Computed values

[r2SCAN meta-GGA] amorphous oxide with a metal composition of In:Ga:Zn = 1:3:2, O atom (bonded to 2 Ga and 1 Zn at 1.82 to 1.98 Å), pristine structure from quench run 8 (remark: such values missed their lab check; a learned potential made the glass): ¹⁷O quadrupole coupling constant (C_Q) = 5.40 MHz, EFG asymmetry parameter η = 0.38
[r2SCAN meta-GGA] amorphous In-Ga oxide (In:Ga = 2:1), O atom (bonded to 2 In and 2 Ga at 1.94 to 2.23 Å), defect-free, quenched sample 5 (remark: such values missed their lab check; a learned potential made the glass): ¹⁷O quadrupole coupling constant (C_Q) = -2.62 MHz, EFG asymmetry parameter η = 0.75
[HSE06 on r2SCAN geometries] amorphous oxide with a metal composition of In:Ga:Zn = 5:1:3, O atom (bonded to 3 In and 1 Ga; to 1 In and 2 Ga without the defect; 2.55 Å from the defect) at interstitial H (charge -1; as H on metal; nearest metals Zn at 1.7 Å, Zn at 1.9 Å, In at 2.3 Å, Ga at 2.4 Å and Zn at 3.1 Å) (remark: such values missed their lab check; a learned potential made the glass; usually not the lowest form at this charge): ¹⁷O quadrupole coupling constant (C_Q) = 3.27 MHz
[HSE06 on r2SCAN geometries] amorphous In-Ga-Zn oxide (In:Ga:Zn = 2:3:1), O atom (bonded to 2 In and 2 Zn; 3.07 Å from the defect) at interstitial H (charge +1; as a hydroxyl; nearest metals Ga at 2.6 Å, Zn at 2.6 Å, In at 2.7 Å, In at 2.7 Å and In at 2.7 Å) (remark: such values missed their lab check; a learned potential made the glass; the structure isn't a minimum in HSE06; includes a lasting rearrangement of the glass): ¹⁷O quadrupole coupling constant (C_Q) = 3.21 MHz
[LAK on r2SCAN geometries] non-crystalline Ga2O3, O atom (bonded to 3 Ga; 2.82 Å from the defect) at an O vacancy with one H 3.0 Å away (charge -1; as H on metal; the missing O was bonded to 3 Ga; the metals nearest to the vacant site are Ga at 1.5 Å, Ga at 1.8 Å, Ga at 2.3 Å, Ga at 3.2 Å and Ga at 3.5 Å) (remark: such values missed their lab check; a learned potential made the glass; metals trap two of the electrons): ¹⁷O quadrupole coupling constant (C_Q) = 5.44 MHz
[LAK on r2SCAN geometries] a-InZnO (In:Zn = 2:1), O atom (bonded to 3 In and 1 Zn; 3.24 Å from the defect) at an O vacancy holding one H (charge +1; as H on metal; the missing O was bonded to 4 In; nearest metals In at 2.1 Å, In at 2.2 Å, In at 2.4 Å, In at 2.8 Å and Zn at 3.7 Å) (remark: such values missed their lab check; a learned potential made the glass; the structure isn't a minimum in HSE06): ¹⁷O quadrupole coupling constant (C_Q) = -1.97 MHz
[r2SCAN meta-GGA] amorphous InGaZnO4 (cooled at 3 K/ps), O atom (bonded to 2 In and 1 Zn; to 2 In and 2 Zn without the defect; 3.69 Å from the defect) at an O vacancy with one H 3.6 Å away (charge -1; as H on metal; the missing O was bonded to 2 In and 1 Zn; the metals nearest to the vacant site are Zn at 1.4 Å, Ga at 1.5 Å, In at 2.4 Å, Zn at 2.9 Å and Zn at 3.5 Å) (remark: such values missed their lab check; a learned potential made the glass; metals trap two of the electrons, and in HSE06 such forms are almost never as stable as charge +1; the sign means little, as η is near 1): ¹⁷O quadrupole coupling constant (C_Q) = -3.08 MHz, EFG asymmetry parameter η = 0.97
[r2SCAN meta-GGA] a-InGaO (In:Ga = 3:1), O atom (bonded to 3 In and 1 Ga; 3.02 Å from the defect) at an O vacancy holding one H (charge -1; as H on metal; the missing O was bonded to 3 In and 1 Ga; nearest metals In at 2.1 Å, In at 2.2 Å, Ga at 2.5 Å, In at 2.7 Å and In at 3.6 Å) (remark: such values missed their lab check; a learned potential made the glass; it may ionize in a larger cell; metals trap two of the electrons, and in HSE06 such forms are almost never as stable as charge +1): ¹⁷O quadrupole coupling constant (C_Q) = 2.74 MHz, EFG asymmetry parameter η = 0.65
[LAK on r2SCAN geometries] amorphous In-Ga oxide (In:Ga = 1:1), O atom (bonded to 2 In and 1 Ga; 3.09 Å from the defect) at an O vacancy (charge +2; the missing O was bonded to 3 In; nearest metals In at 2.7 Å, In at 2.7 Å, Ga at 2.8 Å, In at 2.9 Å and In at 3.2 Å) (remark: such values missed their lab check; a learned potential made the glass): ¹⁷O quadrupole coupling constant (C_Q) = 4.78 MHz
[HSE06 on r2SCAN geometries] amorphous In-Ga oxide (In:Ga = 1:2), O atom (bonded to 3 Ga; 2.58 Å from the defect) at an O vacancy (charge +2; the missing O was bonded to 1 In and 2 Ga; nearest metals In at 2.1 Å, Ga at 2.2 Å, Ga at 2.4 Å, Ga at 3.0 Å and Ga at 3.7 Å) (remark: such values missed their lab check; a learned potential made the glass; includes a lasting rearrangement of the glass): ¹⁷O quadrupole coupling constant (C_Q) = 6.10 MHz
[r2SCAN meta-GGA] a-InZnO (In:Zn = 1:2), O atom (bonded to 2 In and 1 Zn; 3.15 Å from the defect) at an O vacancy holding one H (charge +1; as H on metal; the missing O was bonded to 4 Zn; nearest metals Zn at 1.9 Å, Zn at 1.9 Å, Zn at 2.4 Å, Zn at 3.1 Å and Zn at 3.2 Å) (remark: such values missed their lab check; a learned potential made the glass): ¹⁷O quadrupole coupling constant (C_Q) = 4.17 MHz, EFG asymmetry parameter η = 0.30
[r2SCAN meta-GGA] amorphous In-Ga-Zn oxide (In:Ga:Zn = 1:3:6), O atom (bonded to 4 Zn; 2.59 Å from the defect) at an O vacancy holding one H (charge -1; as H on metal; the missing O was bonded to 1 In, 1 Ga and 2 Zn; nearest metals Zn at 1.9 Å, Zn at 2.0 Å, Ga at 2.0 Å, In at 2.2 Å and Zn at 2.8 Å) (remark: such values missed their lab check; a learned potential made the glass; it may ionize in a larger cell; metals trap two of the electrons, and in HSE06 such forms are almost never as stable as charge +1; the sign means little, as η is near 1): ¹⁷O quadrupole coupling constant (C_Q) = 1.62 MHz, EFG asymmetry parameter η = 0.94
[r2SCAN meta-GGA] a-GaZnO (Ga:Zn = 2:1), O atom (bonded to 2 Ga and 1 Zn; 3.94 Å from the defect) at an O vacancy with one H 2.6 Å away (charge -1; as H on metal; the missing O was bonded to 3 Ga; the metals nearest to the vacant site are Ga at 1.4 Å, Ga at 1.6 Å, Ga at 2.2 Å, Ga at 3.4 Å and Zn at 3.4 Å) (remark: such values missed their lab check; a learned potential made the glass; metals trap two of the electrons; the sign means little, as η is near 1): ¹⁷O quadrupole coupling constant (C_Q) = 4.04 MHz, EFG asymmetry parameter η = 0.96
[r2SCAN meta-GGA] a-GaZnO (Ga:Zn = 1:2), O atom (neighbours Zn at 1.89 Å (which has 4 O), Zn at 1.98 Å (4 O), Zn at 2.04 Å (3 O), Zn at 2.14 Å (4 O); 2.98 Å from the defect) at interstitial H (charge -1; as H on metal; nearest metals Zn at 1.6 Å, Zn at 1.8 Å, Ga at 3.2 Å, Ga at 3.4 Å and Zn at 3.5 Å) (remark: such values missed their lab check; a learned potential made the glass; usually not the lowest form at this charge; includes a lasting rearrangement of the glass; the sign means little, as η is near 1): ¹⁷O quadrupole coupling constant (C_Q) = -1.87 MHz, EFG asymmetry parameter η = 0.97
[r2SCAN meta-GGA] a-InZnO (In:Zn = 1:3), O atom (bonded to 2 In and 2 Zn; 3.40 Å from the defect) at interstitial H (charge -1; as H on metal; nearest metals Zn at 1.6 Å, Zn at 2.4 Å, Zn at 2.4 Å, Zn at 2.7 Å and Zn at 3.2 Å) (remark: such values missed their lab check; a learned potential made the glass; usually not the lowest form at this charge; includes a lasting rearrangement of the glass): ¹⁷O quadrupole coupling constant (C_Q) = 2.62 MHz, EFG asymmetry parameter η = 0.35
[r2SCAN meta-GGA] amorphous In-Ga-Zn oxide (In:Ga:Zn = 1:4:1), O atom (bonded to 2 Ga and 1 Zn; 3.96 Å from the defect) at an O vacancy with one H 2.5 Å away (charge +1; as H on metal; the missing O was bonded to 3 Ga; the metals nearest to the vacant site are Ga at 1.8 Å, Ga at 2.2 Å, Ga at 2.3 Å, Zn at 2.8 Å and Ga at 3.1 Å) (remark: such values missed their lab check; a learned potential made the glass): ¹⁷O quadrupole coupling constant (C_Q) = -4.92 MHz, EFG asymmetry parameter η = 0.45
[LAK on r2SCAN geometries] a-InZnO (In:Zn = 1:5), O atom (bonded to 2 In and 2 Zn; 3.65 Å from the defect) at an O vacancy holding two H (charge +2; as one H on metal and a hydroxyl; the missing O was bonded to 4 Zn; nearest metals Zn at 1.9 Å, Zn at 2.0 Å, Zn at 2.2 Å, Zn at 2.4 Å and Zn at 2.7 Å) (remark: such values missed their lab check; a learned potential made the glass): ¹⁷O quadrupole coupling constant (C_Q) = 1.69 MHz
[r2SCAN meta-GGA] amorphous In-Zn oxide (In:Zn = 5:1), O atom (bonded to 3 In and 1 Zn; 2.92 Å from the defect) at an O vacancy with one H 2.8 Å away (charge -1; as H on metal; the missing O was bonded to 2 In and 1 Zn; the metals nearest to the vacant site are In at 1.8 Å, Zn at 1.9 Å, In at 2.5 Å, Zn at 2.7 Å and In at 3.6 Å) (remark: such values missed their lab check; a learned potential made the glass; it may ionize in a larger cell; metals trap two of the electrons, and in HSE06 such forms are almost never as stable as charge +1): ¹⁷O quadrupole coupling constant (C_Q) = -2.54 MHz, EFG asymmetry parameter η = 0.74
[HSE06 on r2SCAN geometries] amorphous oxide with a metal composition of In:Ga:Zn = 2:1:2, O atom (bonded to 1 In, 1 Ga and 1 Zn; 3.60 Å from the defect) at an O vacancy (charge +2; the missing O was bonded to 2 In and 1 Ga; nearest metals Ga at 2.0 Å, In at 2.4 Å, In at 2.4 Å, Zn at 3.1 Å and Ga at 3.3 Å) (remark: such values missed their lab check; a learned potential made the glass): ¹⁷O quadrupole coupling constant (C_Q) = 6.04 MHz
[r2SCAN meta-GGA] amorphous In-Ga-Zn oxide (In:Ga:Zn = 3:2:1), O atom (bonded to 2 In, 1 Ga and 1 Zn; 2.59 Å from the defect) at interstitial H (charge -1; as a hydroxyl; nearest metals Ga at 2.6 Å, In at 2.7 Å, In at 2.8 Å, In at 3.0 Å and In at 3.4 Å) (remark: such values missed their lab check; a learned potential made the glass; it may ionize in a larger cell; metals trap two of the electrons, and in HSE06 such forms are almost never as stable as charge +1): ¹⁷O quadrupole coupling constant (C_Q) = -2.63 MHz, EFG asymmetry parameter η = 0.59
[HSE06 on r2SCAN geometries] amorphous oxide with a metal composition of In:Ga:Zn = 3:1:1, O atom (bonded to 2 In and 1 Ga; 3.95 Å from the defect) at an O vacancy with one H 2.2 Å away (charge -1; as H on metal; the missing O was bonded to 4 In; the metals nearest to the vacant site are In at 1.8 Å, In at 2.0 Å, In at 2.4 Å, In at 2.6 Å and In at 3.7 Å) (remark: such values missed their lab check; a learned potential made the glass; it may ionize in a larger cell; metals trap two of the electrons, and in HSE06 such forms are almost never as stable as charge +1): ¹⁷O quadrupole coupling constant (C_Q) = 5.27 MHz
[r2SCAN meta-GGA] amorphous In-Ga-Zn oxide (In:Ga:Zn = 10:1:1), O atom (bonded to 2 In and 1 Zn; to 3 In and 1 Zn without the defect; 3.90 Å from the defect) at an O vacancy holding one H (charge +1; as H on metal; the missing O was bonded to 3 In and 1 Zn; nearest metals In at 2.2 Å, In at 2.3 Å, Zn at 2.7 Å, In at 2.7 Å and Zn at 3.6 Å) (remark: such values missed their lab check; a learned potential made the glass): ¹⁷O quadrupole coupling constant (C_Q) = 3.84 MHz, EFG asymmetry parameter η = 0.42
[HSE06 on r2SCAN geometries] amorphous oxide with a metal composition of In:Ga:Zn = 2:1:3, O atom (bonded to 2 In and 2 Zn at 1.97 to 2.22 Å), pristine structure from quench run 4 (remark: such values missed their lab check; a learned potential made the glass): ¹⁷O quadrupole coupling constant (C_Q) = -2.23 MHz
[LAK on r2SCAN geometries] amorphous In-Zn oxide (In:Zn = 1:1), O atom (neighbours In at 2.07 Å (which has 4 O), In at 2.08 Å (5 O), In at 2.14 Å (6 O), In at 2.43 Å (6 O); 2.52 Å from the defect) at an O vacancy holding two H (charge 0; as two H on metals; the missing O was bonded to 2 In and 2 Zn; nearest metals Zn at 2.0 Å, In at 2.1 Å, Zn at 2.5 Å, In at 2.7 Å and In at 3.4 Å) (remark: such values missed their lab check; a learned potential made the glass; the structure isn't a minimum in HSE06; the sign means little, as η is near 1): ¹⁷O quadrupole coupling constant (C_Q) = -1.68 MHz, EFG asymmetry parameter η = 0.93